Task: estimate the DFT-HSE06 result for the (110) facet of Sc-Pd-Ag compound Sc3PdAg2 in P4/mmm, no. 123 (9.4 Å film) (remark: doubtful: it includes the strain energy of another functional's geometry).
Answer: surface energy 1.2 J/m²

Task: estimate the r²SCAN+SOC result for the (100) surface of BeTl2SiTe4 in I-42m (8.3 Å film) (remark: doubtful: it includes the strain energy of another functional's geometry).
Answer: surface energy 0.2 J/m²

Task: estimate the DFT-PBEsol result for the (001) facet of LaPt2Ge (lanthanum platinum germanide) in Pnma, no. 62 (8.8 Å film).
Answer: surface energy 1.3 J/m²

Q: What does PET-OMat-S (machine-learned potential) give for the (10-11) facet of Fe-Co-Ni compound FeCo2Ni2 in R-3m, no. 166 (8.5 Å film)?
A: The surface energy is 2.4 J/m².